Simulation summary

| crystal | space group | case | method | result |
|---|---|---|---|---|
| ordered AlP0.75As0.25 | Amm2, #38 | -1.2% biaxial strain in the (001) plane | PET-OMat-S (machine-learned potential) | E_strain 2.398 meV atom⁻¹; avg. in-plane stress (+ = tension) -1.506 GPa |
| PtNiGeSi | Pm, #6 | +0.75% uniaxial strain along [010] | GGA-PBE | longest Pt bond length in the first coordination shell 3.069 angstrom; average lateral strain -0.274 % |